Calculated properties

## N-precovered Ru(0001) (3.8 N per nm²) with adsorbed Ru(PF3)5, 1.59 nm² cell
r2SCAN+rVV10//rev-vdW-DF2 results
remark: the same calculation in rev-vdW-DF2 missed its lab check on clean surfaces
adsorbate binding energy (negative = attractive): -0.93 eV
ΔΔE_ads vs. clean surface (positive = weaker binding): -0.14 eV

## Mo(CO)6/α-cristobalite SiO2(101), surface groups: 2.4 OSiMe3 nm⁻² + 2.4 OH nm⁻², coverage 0.61 per nm², intact
rev-vdW-DF2//r2SCAN+rVV10 results
remark: not checked against measurements; one of several forms of this termination
electronic adsorption energy ΔE_ads, exothermic negative: -0.41 eV